First-principles data

According to rev-vdW-DF2, the reaction Ru(tmm)* → Ru(CH2C(CH)CH2)* + H* on Ru(0001) precovered with 11.8 O per nm² (1.02 nm² cell, tmm: trimethylenemethane) (remark: this method puts whole depositions too far uphill) has a reaction energy (each species adsorbed separately) of 0.99 eV. According to r2SCAN on HSE06 geometries, the Li_Zn defect in IGZO (P2/m) (Ga and Zn ordered in rows, charge 0, spin 1/2, about C1 symmetry) has a net spin on all the Ga atoms of -0.02 electrons, a net spin on all the In atoms of 0.00 electrons, a net spin on all the Li atoms of -0.01 electrons, a net spin on all the O atoms of 1.01 electrons and a net spin on all the Zn atoms of 0.01 electrons. At the DD-PBE0 on HSE06 geometries level, the Ir_Si defect in alpha-quartz silica (charge 0, spin 3/2, about C1 symmetry, nucleus: Si with 4 O at 1.61 to 1.62 Å, 3.18 Å from the atom with the most spin) shows a net spin on the atom (in its Voronoi cell) of 0.006 electrons. At the rev-vdW-DF2 level, the band of the bend of SiH bonded to three N (mixed with the antisymmetric Si-N stretch of NH bonded to two Si; the higher in wavenumber of 2 such; 3 modes per cell) on β-Si3N4(0001) with 6.0 Si-H and 6.0 NH per nm² (1.5 nm² cell) (remark: not checked against measurements; less sure, as it couples to atoms that were held) shows an infrared intensity (per cell, field normal to the surface) of 33 km/mol. At the DFT (r2SCAN) level, the (-121) twin boundary in monoclinic HfO2 shows a shortest Hf-Hf distance of 3.19 Å, a shortest Hf-O distance of 1.94 Å and a shortest O-O distance of 2.33 Å.